Calculated properties

1. Cs2PbSnGeTe4 (Cm): PBEsol+D3 (remark: doubtful: it includes the strain energy of another functional's geometry) energy of mixing from Cs2PbSn2Te4 and Cs2PbGe2Te4 in the C2/m structure -4.188 meV/atom